PET-OMat-S (machine-learned potential) run on In4BP4Bi in Imm2 finished: formation energy = 0.08 eV per atom
LDA run on Zr₃Rh₂NiGa₃ intermetallic in P6̄2m, hexagonal (remark: doubtful: it includes the strain energy of another functional's geometry) finished: formation energy = -0.81 eV per atom
RPA@r2SCAN run on sodium lithium beryllium phosphide NaLiBe₂P₂ in P3̄m1, trigonal (remark: doubtful: it includes the strain energy of another functional's geometry) finished: formation energy = -0.64 eV per atom
r2SCAN+rVV10 run on Pt3S4O2 in R3 finished: formation energy = -0.49 eV per atom
SevenNet-0 (machine-learned potential) run on Ni₂AuGa intermetallic in P4/mmm, tetragonal finished: formation energy = -0.18 eV per atom
r²SCAN run on Gd3CsNa2S6 in C2/m finished: formation energy = -2.05 eV per atom
PBEsol+D3(BJ) run on Ag₈Al intermetallic in I4/mmm, tetragonal (remark: doubtful: it includes the strain energy of another functional's geometry) finished: formation energy = -0.01 eV per atom
SCAN run on cesium sodium tantalum telluride Cs₂NaTaTe₄ in I4̄2m, tetragonal finished: formation energy = -0.86 eV per atom
MS2 run on LaPt2Al2 in P4/mmm finished: formation energy = -1.00 eV per atom
PBEsol run on TaW2MoP4 in Pmm2 finished: formation energy = -0.69 eV per atom
OFR2 run on Ti₆Si₂As in P6̄2m, hexagonal finished: formation energy = -0.76 eV per atom
MACE-MPA-0 (machine-learned potential) run on Ni2PdPt3Sb6 in R-3 finished: formation energy = -0.40 eV per atom
SevenNet-l3i5 (machine-learned potential) run on BaHfSbP in Cm, monoclinic finished: formation energy = -0.92 eV per atom
WC run on Pb5SnS6 in C2/m finished: formation energy = -0.63 eV per atom
HSE06 run on Be₃Mn₃Se₄Te₂ in P3m1, trigonal (remark: not the ground state; doubtful: it includes the strain energy of another functional's geometry) finished: formation energy = -0.70 eV per atom
r2SCAN+rVV10 run on TlCuSe in P4/nmm finished: formation energy = -0.29 eV per atom [expt.: formation enthalpy = -80.5 kJ/mol (298 K, EMF)]
LDA run on HgZn4Te3S2 in P1 (remark: doubtful: it includes the strain energy of another functional's geometry) finished: formation energy = -0.48 eV per atom
r²SCAN run on LaY₂NC₂ in P3̄m1, trigonal finished: formation energy = -0.54 eV per atom
LDA run on Hf3TiZn4 in Im-3m (remark: doubtful: it includes the strain energy of another functional's geometry) finished: formation energy = -0.20 eV per atom
MACE-MPA-0 (machine-learned potential) run on hafnium cobalt germanide HfCoGe in P4/nmm, tetragonal finished: formation energy = -0.64 eV per atom
r²SCAN run on Sr₂EuCaMg₂ intermetallic in I4/mmm, tetragonal (remark: not the ground state) finished: formation energy = -0.03 eV per atom
HSE06 run on Ga₃Al₂Bi₅ intermetallic in C2, monoclinic finished: formation energy = -0.04 eV per atom
PBEsol run on BaGaAlS4 in P4/nbm finished: formation energy = -1.37 eV per atom
r2SCAN+D3(BJ) run on Na2AgAsO4 in I-4 finished: formation energy = -1.48 eV per atom